DFT results

With r2SCAN, we obtain for Mg2LaSi2 (space group P4/mmm) (partner: Mg(0001)) a work of adhesion to Mg(0001) by r2SCAN of 1.31 J/m² and a wetting ratio with Mg(0001) by r2SCAN of 1.08.
With r2SCAN, we obtain for stage-1 LiC6 (partner: Mg(0001)) a work of adhesion to Mg(0001) by r2SCAN of 0.97 J/m² and a wetting ratio with Mg(0001) by r2SCAN of 0.79.
Calculations on ZnIrY (space group P-62m) (partner: Mg(0001)) with r2SCAN yield a work of adhesion to Mg(0001) by r2SCAN of 1.66 J/m².
Calculations on Ti3MoN (space group Pm-3m) (partner: Mg(0001)) with r2SCAN yield a work of adhesion to Mg(0001) by r2SCAN of 2.51 J/m².